| Compound | Symmetry | Case | Method | Remark | Result |
|---|---|---|---|---|---|
| Ba$_3$OS$_2$ | #164 | point defect S$_{i}^{×}$, 24-atom host supercell | DFT (r2SCAN) | - | calculated widest gap near the Fermi level 2.450 eV; calculated gap between filled and empty levels 2.450 eV |
| hexagonal VB$_2$ | - | point defect Cl$_{B}$, on 1 of 16 sublattice sites | DFT (r2SCAN) | - | lattice constant a 3.029 Å; lattice constant c 3.212 Å; mean distance from the doped site to its 3 nearest neighbours 2.192 Å; change in volume per atom 9.723 % |
| MgLaCu | P-62m | (10-10) surface, 13.2 Å film | DFT (r2SCAN) | - | work function 2.8 eV |
| BaBePH | P3m1 | B substituting for Be, 1 in 9 | hybrid DFT (HSE06) | - | calculated widest gap near the Fermi level 1.775 eV; calculated gap between filled and empty levels 0.000 eV |
| HfMoSn$_3$Se$_{10}$ | #8 | 2D form, 1L | rev-vdW-DF2 | - | density of states within about 0.2 eV of the Fermi level 0.253 states/eV per atom |
| CdHg$_2$SeTe$_2$ | #44 | (100) surface plane, 11.3 Å thin film | hybrid DFT (HSE06) | - | calculated band gap 1.2 eV |
| Cu$_2$AlBS$_4$ | #82 | (100) surface plane, 5.1 Å thin film | DFT (LDA) | doubtful: it includes the strain energy of another functional's geometry | surface energy 1.0 J/m² |
| Au$_5$Ga$_2$SnPb | #8 | - | r2SCAN+SOC | - | density of states within about 0.4 eV of the Fermi level 0.336 states/eV per atom |